Simulation summary

Calculations on a Si-for-C substitution (Si_C) in HfNbC2 (space group P3m1, No. 156) (1 of 18 replaced) with r²SCAN yield a density of states within about 0.4 eV of the Fermi level of 0.359 states/eV per atom.
Calculations on the (11-20) surface of wurtzite indium nitride (space group P6_3mc, No. 186) (7.1 Å thin film) with GGA-PBE (remark: doubtful: it includes the strain energy of another functional's geometry) yield a surface energy of 1.28 J/m².
Calculations on a neutral Mo vacancy in a sheet of WMoSe4 (36-atom cell) with GGA-PBEsol yield a net spin moment of the cell of 2 μB and a largest spin moment on one atom of 0.177 μB.
With GGA-PBEsol, we obtain for an Al-for-Cu substitution (Al_Cu) in Ni2Cu2N (space group P4/mmm, No. 123) (doped with 12.5% aluminum) a lattice constant a of 3.788 Å, a lattice constant c of 3.638 Å, a mean distance from the doped site to its 2 nearest neighbours of 1.961 Å and a change in volume per atom of 0.846 %.
With GGA-PBEsol, we obtain for the (110) surface of NaTlGeF6 (space group F-43m, No. 216) (8.8 Å thin film) a calculated smallest direct gap of 5.263 eV.
With GGA-PBE, we obtain for the (110) surface of rock-salt zinc oxide (10.7 Å thin film) a surface energy of 1.38 J/m².
Calculations on Mg4Sn3SiN8 (space group P3m1) with GGA-PBEsol yield a density of 4.689 g/cm³, a mean distance to the nearest neighbour of 1.941 Å, a lattice constant a of 6.674 Å, a lattice constant c of 5.449 Å, a mean distance from Si to its nearest neighbour of 1.670 Å and a mean distance from Sn to its nearest neighbour of 1.987 Å.
With r²SCAN, we obtain for Al3In5Ga2As4Sb6 (space group Pm, No. 6) a density of 5.152 g/cm³, a mean distance to the nearest neighbour of 2.619 Å, a lattice constant a of 7.556 Å, a lattice constant b of 4.376 Å, a lattice constant c of 17.96 Å and a β of the conventional cell of 98.02 °.
Calculations on a 2D slab of 3R-molybdenum disulfide (3 monolayers) with r²SCAN+rVV10 yield a calculated smallest direct gap of 1.689 eV.
With PBE+D3(BJ), we obtain for PdTa2S4Se2 (space group Cm, No. 8) a lattice constant a of 11.88 Å, a lattice constant b of 3.267 Å, a lattice constant c of 10.12 Å, a density of 7.104 g/cm³, a mean distance to the nearest neighbour of 2.435 Å and a β of the conventional cell of 116.1 °.
With GGA-PBEsol, we obtain for millerite (nickel(II) sulfide) a lattice constant a of 9.409 Å and a lattice constant c of 3.094 Å. Measurements on NiS (R3m) find a = 9.59, c = 3.14 Å (millerite type, low-temperature phase).
With LDA, we obtain for Sc6AlInN8 (space group Pm, No. 6) a calculated band gap of 0.51 eV.
Calculations on a 2D slab of vanadium disulfide (space group P6_3/mmc, No. 194) (2 monolayers) with LDA yield a net moment of 0.00 μB per atom.
With GGA-PBE, we obtain for a F-for-N substitution (F_N) (next to 6 Ti) in Ti3HfCN3 (space group P4/mmm, No. 123) (1 of 12 replaced) a lattice constant a of 4.372 Å, a lattice constant c of 4.418 Å, a mean distance from the doped site to its 6 nearest neighbours of 2.412 Å and a change in volume per atom of 1.695 %.
With PBE+D3(BJ), we obtain for a 2D slab of BiAsSe2Te (space group R3m, No. 160) (3 monolayers) (remark: doubtful) an ionization potential of 5.45 eV.
With RPBE+D3, we obtain for a neutral As vacancy defect (Vac_As) (next to 1 Al and 3 Ga) in Ga2AlAs3 (space group P3m1, No. 156) (pure-element reservoirs, 24-atom supercell) (remark: doubtful: it includes the strain energy of another functional's geometry) a defect formation energy of 3.21 eV.
With r²SCAN, we obtain for the (100) surface of Zr2Ti2NbN5 (space group C2/m, No. 12) (17.9 Å thin film) (remark: doubtful: it includes the strain energy of another functional's geometry) a surface energy of 2.58 J/m².
With r²SCAN+rVV10, we obtain for the (11-20) surface of NaYAsBr (space group R3m, No. 160) (16.5 Å thin film) an electron affinity of 2.55 eV.
Calculations on Ta8CoNi3 (space group P422, No. 89) with PET-OMat-S (machine-learned potential) yield a shear modulus (Hill average) of 71.72 GPa, a Young's modulus (Hill average) of 192.8 GPa, a highest zone-centre vibration of the computed cell of 329.8 cm⁻¹, an energy of mixing from Ta2Co and Ta2Ni in the I4/mcm structure of -0.531 meV/atom, a Poisson's ratio (Hill average) of 0.344 and a longitudinal speed of sound in a polycrystal of 4.492 km/s.
Calculations on WGeSi (space group I4mm, No. 107) with vdW-DF-cx yield a density of states within about 0.4 eV of the Fermi level of 0.189 states/eV per atom.
Calculations on the (11-20) surface of nickeline (nickel arsenide) (5.5 Å thin film) with GGA-PBEsol yield a density of states within about 0.4 eV of the Fermi level of 0.674 states/eV per atom.
With LAK, we obtain for a neutral Al vacancy defect (Vac_Al) (site 3 of 3) in Al5InN6 (space group P2/m, No. 10) (supercell of 24 atoms) (remark: doubtful) a net spin moment of the cell of 3 μB.
With PBE0@PBE, we obtain for the (10-11) surface of Li2SnN2 (space group P-3m1, No. 164) (10.1 Å thin film) a calculated band gap of 2.72 eV.
Calculations on a W-for-Ta substitution (W_Ta) in tantalum pentoxide (space group Cmmm, No. 65) (doped with 12.5% tungsten) with GGA-PBEsol yield a lattice constant a of 3.837 Å, a lattice constant b of 12.99 Å, a lattice constant c of 3.858 Å, a mean distance from the doped site to its 6 nearest neighbours of 1.947 Å and a change in volume per atom of -0.584 %.
Calculations on a Ga-for-C substitution (Ga_C) (2-fold site) in rhombohedral boron carbide (space group R-3m, No. 166) (1 of 12 replaced) with HSE06 yield a calculated gap between filled and empty levels of 0.000 eV.
With GGA-PBEsol, we obtain for a Hg-for-In substitution (Hg_In) in Mo6InAs (space group Pm-3, No. 200) (1 of 4 replaced) a substitution energy of 0.52 eV.
Calculations on the (100) surface of KZn2Ga2 (space group P4/nmm) (8.9 Å film) with GGA-PBE yield a work function of 3.39 eV.
Calculations on the (001) surface of ordered W0.5Mo0.5 (space group Imma, No. 74) (13.3 Å thin film) with LDA (VWN) yield a density of states within about 0.2 eV of the Fermi level of 0.682 states/eV per atom.
With GGA-PBEsol, we obtain for the (100) surface of MgSiO3 (space group C2/m) (12.3 Å film) a surface energy of 0.24 J/m².
With GGA-PBEsol, we obtain for LaScAs2O8 (space group I-4m2, No. 119) an energy of formation of -2.19 eV per atom.
Calculations on the (001) surface of silver carbonate (space group P2_1/m, No. 11) (14.8 Å thin film) with SevenNet-0 (machine-learned potential) yield a surface energy of 0.28 J/m².
Calculations on the (110) surface of zinc-blende cadmium selenide (space group F-43m, No. 216) (4.3 Å thin film) with BLYP+D3(BJ) yield an electron affinity of 3.46 eV. Experiment gives CdSe (hexagonal, P63mc) an electron affinity of 4.95 eV.